Calculated properties

Calculations on Ca₂O₁₀Pb₃Ti [P-1] with PBEsol yield a density of 6.918 g/cm³, a mean distance to the nearest neighbour of 2.055 Å, a lattice constant a of 5.374 Å, a lattice constant b of 6.307 Å, a lattice constant c of 7.543 Å and a mean distance from Ti to its 4 nearest neighbours of 1.963 Å.
Calculations on GeSi₂Zr₃ [C2/c] with r2SCAN yield a density of 6.196 g/cm³, a mean distance to the nearest neighbour of 2.604 Å, a lattice constant a of 8.476 Å, a lattice constant b of 10.00 Å, a lattice constant c of 5.364 Å and a β of the conventional cell of 108.5 °.
With r2SCAN, we obtain for NiPdPt₂Zr₄ [Pm] a density of 10.32 g/cm³, a mean distance to the nearest neighbour of 2.739 Å, a lattice constant a of 5.393 Å, a lattice constant b of 4.305 Å, a lattice constant c of 6.377 Å and a β of the conventional cell of 90.04 °.
Calculations on GeRu₄SnTi₂ [P4/mmm] with r2SCAN yield a density of 9.841 g/cm³, a mean distance to the nearest neighbour of 2.651 Å, a mean distance from Ge to its 8 nearest neighbours of 2.636 Å and a mean distance from Sn to its 8 nearest neighbours of 2.696 Å.
Calculations on P₃SbSr₄Zn₂ [Cm] with HSE06 yield a density of 4.298 g/cm³, a mean distance to the nearest neighbour of 2.758 Å, a lattice constant a of 14.18 Å, a lattice constant b of 6.347 Å, a lattice constant c of 6.665 Å and a β of the conventional cell of 116.3 °.
Calculations on AlAuGa₅La [P4mm] with r2SCAN yield a density of 7.441 g/cm³, a mean distance to the nearest neighbour of 2.666 Å, a lattice constant a of 4.531 Å, a lattice constant c of 7.734 Å, a mean distance from Ga to its 5 nearest neighbours of 2.629 Å and a mean distance from Al to its 5 nearest neighbours of 2.568 Å.
With r2SCAN, we obtain for As₂MgScZn [P3m1] a density of 4.766 g/cm³, a mean distance to the nearest neighbour of 2.580 Å, a mean distance from Mg to its 4 nearest neighbours of 2.589 Å and a mean distance from Zn to its 4 nearest neighbours of 2.585 Å.
With r2SCAN, we obtain for Ba₅P₃ [P6₃/mcm] a density of 4.515 g/cm³, a mean distance to the nearest neighbour of 3.267 Å, a lattice constant a of 9.278 Å, a lattice constant c of 7.691 Å and a mean distance from P to its 7 nearest neighbours of 3.344 Å.
Calculations on O₄SeTe [Ima2] with r2SCAN yield a density of 4.791 g/cm³, a mean distance to the nearest neighbour of 1.776 Å, a lattice constant a of 6.745 Å, a lattice constant b of 12.55 Å, a lattice constant c of 4.430 Å and a mean distance from Se to its 3 nearest neighbours of 1.719 Å. In the lab, O4SeTe (Cc) shows a density of 4.927 g/cm³ (X-ray diffraction).
Calculations on GaIn₅P₃Sb₃ [Pmm2] with r2SCAN yield a density of 5.226 g/cm³, a mean distance to the nearest neighbour of 2.592 Å, a lattice constant a of 4.347 Å, a lattice constant b of 13.09 Å, a lattice constant c of 6.152 Å and a mean distance from In to its 4 nearest neighbours of 2.676 Å.
Calculations on Mo₂Nb₈ReW [C2/m] with PBEsol yield a density of 10.88 g/cm³, a mean distance to the nearest neighbour of 2.752 Å, a lattice constant a of 9.068 Å, a lattice constant b of 9.062 Å, a lattice constant c of 5.349 Å and a β of the conventional cell of 115.0 °.
With r²SCAN+D3(BJ), we obtain for Br₁₂Ca₂HfTh [Pmm2] a density of 5.303 g/cm³, a mean distance to the nearest neighbour of 2.879 Å, a lattice constant a of 3.967 Å, a lattice constant b of 9.027 Å, a lattice constant c of 12.68 Å and a mean distance from Th to its 8 nearest neighbours of 2.966 Å.
With r²SCAN+D3(BJ), we obtain for ordered Ta₀.₂₅Nb₀.₇₅Se₂ [R3m] a density of 6.845 g/cm³, a mean distance to the nearest neighbour of 2.580 Å, a lattice constant a of 6.923 Å, a lattice constant c of 19.14 Å, a mean distance from Ta to its 6 nearest neighbours of 2.585 Å and a mean distance from Nb to its 6 nearest neighbours of 2.601 Å.
Calculations on Mg₃N₈W₄Zn [C2/m] with r2SCAN yield a density of 10.49 g/cm³, a mean distance to the nearest neighbour of 2.133 Å, a lattice constant a of 21.84 Å, a lattice constant b of 2.913 Å, a lattice constant c of 5.042 Å and a β of the conventional cell of 103.3 °.
Calculations on AgGa₂NaSe₄ [I-4] with PBEsol yield a density of 4.764 g/cm³, a mean distance to the nearest neighbour of 2.495 Å, a lattice constant a of 6.198 Å, a lattice constant c of 10.64 Å, a mean distance from Ag to its 4 nearest neighbours of 2.650 Å and a mean distance from Na to its 4 nearest neighbours of 2.780 Å.
With r2SCAN, we obtain for AlGe₂Sb [I-42d] a density of 4.619 g/cm³, a mean distance to the nearest neighbour of 2.540 Å, a lattice constant a of 5.942 Å, a lattice constant c of 11.97 Å and a mean distance from Al to its 4 nearest neighbours of 2.498 Å.